{"compound": "bare Ge(100) p(2×2) surface with tilted dimers", "system": "surface Ge atom (bonded to 3 Ge, and to Cl of the adsorbate; 0.5 Å below the adsorbate-free surface's top heavy atom) beside reacted PCl3 (split into Cl2P (on Ge) and Cl (on Ge)), coverage 0.78 per nm²", "method": "r2SCAN+rVV10", "remark": "other products may be lower", "shortest Ge–Ge bond length [angstrom]": 2.46, "maximum Ge–Ge bond length [angstrom]": 2.51, "bond length between surface Ge and adsorbate Cl [angstrom]": 2.20}